Calculated properties

CHOH adsorbate on Mo(110) precovered with acetylacetonate (acac) at an areal density of 2.3 nm⁻², 1.75 nm² cell, acac: acetylacetonate | rev-vdW-DF2 (remark: the layer has a lower arrangement that the search missed) | net adsorbate charge (Bader partitioning of the electron density) -0.72 e | Δφ on adsorption -0.06 eV | highest-frequency harmonic mode of the adsorbate 3238 cm^-1
SiH(CH₃)₃ on the (111) face of iridium precovered by N,N′-dimethylacetamidinate at 2.5 per nm², 1.61 nm² cell, Me-amd: N,N'-dimethylacetamidinate | rev-vdW-DF2 | net adsorbate charge (Bader partitioning of the electron density) -0.03 e | Δφ on adsorption 0.19 eV | highest-frequency harmonic mode of the adsorbate 3013 cm^-1
N2 adsorbed on Rh(111) precovered with 1.9 acac per nm², 1.57 nm² cell, acac: acetylacetonate | rev-vdW-DF2 | net adsorbate charge (Bader partitioning of the electron density) -0.19 e | Δφ on adsorption 0.06 eV | highest-frequency harmonic mode of the adsorbate 2146 cm^-1
HCHO on the (0001) surface of ruthenium precovered with 5.9 chlorine atoms per nm², 1.02 nm² of surface per periodic cell | rev-vdW-DF2 | net adsorbate charge (Bader partitioning of the electron density) -0.55 e | Δφ on adsorption 0.08 eV | highest-frequency harmonic mode of the adsorbate 2985 cm^-1
SiCl₄(ads) on NiSi₂(111) (Si-term., 5.2 CH₂CHCH₂/nm² preadsorbed), 1.15 nm² of surface per periodic cell | rev-vdW-DF2 (remark: the surface itself rearranges; the layer has a lower arrangement that the search missed; the search may have missed a lower arrangement of the layer) | net adsorbate charge (Bader partitioning of the electron density) -0.01 e | Δφ on adsorption -0.05 eV | highest-frequency harmonic mode of the adsorbate 589 cm^-1
CH₂CH(CH₂)NC(CH₃)NC(CH₂)CH₂ adsorbed on the Al-terminated NiAl(100) surface | rev-vdW-DF2 | net adsorbate charge (Bader partitioning of the electron density) -3.20 e | ΔΦ_ads at an area of 1.49 nm² per adsorbate -0.73 eV | highest-frequency harmonic mode of the adsorbate 3067 cm^-1
adsorbed OH on Si-terminated Mo₃Si(110) carrying 17.7 pre-adsorbed O per nm², 1.35 nm² of surface per periodic cell | rev-vdW-DF2 (remark: the surface itself rearranges; the layer rearranges into a lower form than its reference; the layer has a lower arrangement that the search missed; may include a further rebuilding of the surface) | net adsorbate charge (Bader partitioning of the electron density) -0.78 e | Δφ on adsorption -0.43 eV | highest-frequency harmonic mode of the adsorbate 3752 cm^-1